Computed values

r2SCAN+rVV10 gives Sr4S3 (#166) a monolayer strain on release from the crystal of -0.7 %, an interlayer distance in the bulk crystal of 14.01 angstrom and a minimum interatomic separation between neighbouring layers of 4.32 angstrom.